r²SCAN run on TmScS3 [#62] finished: volume = 21 Å³ per atom
r²SCAN+rVV10 run on LaGa3O6 [#36] finished: volume = 13 Å³ per atom
r²SCAN run on PdHfO4 [#4] finished: volume = 11 Å³ per atom
r²SCAN run on MnAl2 [P4/mmm] finished: volume = 16 Å³ per atom